Computed values

optPBE-vdW run on Ti4ZnGeC2 (space group P-6m2), point defect F_C, substituted fraction x = 1/8 finished: N(E) within ~0.4 eV of EF = 0.533 states/eV per atom
DFT-LDA run on CrNi5 (space group P4/mmm) finished: N(E) within ~0.2 eV of EF = 1.619 states/eV per atom, degree of spin polarisation around EF = -44.40 %, maximum local spin moment = 0.583 μ_B
SevenNet-0 (machine-learned potential) run on Heusler TiCu2Al, point defect Hg_Al, substituted fraction x = 1/8 finished: substitutional energy = 0.99 eV
r2SCAN+SOC run on (001)-oriented IrPTe surface (space group Pbca), 12.2 Å thick film finished: electron affinity (EA) = 4.29 eV
r2SCAN+rVV10 run on (10-10)-oriented WNi3 surface (space group P63/mmc), 8.7 Å thick film finished: N(E) within ~0.2 eV of EF = 0.716 states/eV per atom
GGA-PBEsol run on (110)-oriented ordered Mg0.5Zn0.5Se surface (space group I-42d), 4.1 Å thick film finished: ionization energy = 6.13 eV
HISS run on LaTi2Rh2 (space group I4/mmm), neutral point defect La_Ti, 25-atom host supercell finished: N(E) within ~0.4 eV of EF = 0.692 states/eV per atom
HSE06 hybrid DFT run on (100)-oriented D022 NbAl3 surface, 9.6 Å thick film finished: calculated electronic band gap = 0.00 eV; vs expt.: bulk NbAl3 (tI8 (Al3Ti type), I4/mmm): band gap = 0 eV (a metal, no gap)
r2SCAN meta-GGA run on (110)-oriented WRu2Zn surface (space group Fm-3m), 8.6 Å thick film finished: work function φ = 4.83 eV
r2SCAN meta-GGA run on Ba2SrLaRuZnO8 (space group Amm2) (remark: doubtful: the cell and its end members may not have kept one structure) finished: energy relative to the composition-weighted average of Sr3LaRuZnO8 and Ba3LaRuZnO8 in their Amm2 forms = 16.73 meV atom⁻¹
GGA-PBEsol run on KSeO4F (space group P-1) finished: crystallographic density Dx = 2.949 g/cm^3, average nearest-neighbour interatomic distance = 1.744 angstrom, unit-cell parameter a = 5.449 angstrom, lattice parameter b = 5.954 angstrom, unit-cell edge length c = 7.524 angstrom, mean interatomic distance between potassium and its 9 nearest neighbouring atoms = 2.922 angstrom
rev-vdW-DF2 run on (11-20)-oriented Hf2CSe MAX phase surface, 5.1 Å thick film finished: work function φ = 4.08 eV